Calculated properties

Q: What does PBEsol give for the band of the Mo-C stretch of CH3 bonded to Mo (one mode per cell) at the reacting site after the step O-MoCl4* + AlMe3 → O-MoMeCl3* + AlMe2Cl (earlier: MoCl5 binds at O-H and loses Cl as HCl) on hydroxylated α-cristobalite SiO<sub>2</sub>(101) (single silanols, 4.9 OH/nm²) (slab model with a cell area of 1.6 nm²) (remark: such values missed their lab check in r2SCAN+rVV10; the product may have lower forms)?
A: The harmonic wavenumber is 505 cm-1.

Q: What does rev-vdW-DF2 on r2SCAN+rVV10 geometries give for one triplet O2 molecule in Ta<sub>2</sub>O<sub>5</sub> (amorphous) (at one cell's bottleneck, in a ring of 6 Ta and 6 O atoms, centred 1.22 Å from the nearest atom of the undisturbed glass, closest contact O to O 2.34 Å) (remark: not checked against measurements; a learned potential made the glass; bonds of the glass change; the search can miss sites where the gas takes an electron or reacts)?
A: The barrier to permeation (highest point of the easiest path through the glass, relative to the free gas) is 2.51 eV and the barrier to diffusion (highest point of the easiest path through the glass, relative to the lowest site) is 2.80 eV.